HSE06 (partly with r2SCAN force constants) + T-matrix and Boltzmann transport run on 3C-SiC (space group F-43m), H on C's site, charge +3, no free-carrier scattering, 1e20 defects/cm³ (remark: the same calculation in r2SCAN missed its lab check on dopants that give free carriers; the defect's scattering is probably a little low; from a small supercell, whose images affect the defect strongly; rough, as an atom is too loosely held to be harmonic) finished: κL (300 K, boundary MFP 20 nm) = 29.3 W/m-K, κL (300 K, boundary MFP 100 nm) = 59.7 W/m-K, κL (300 K, boundary MFP 1000 nm) = 90.3 W/m-K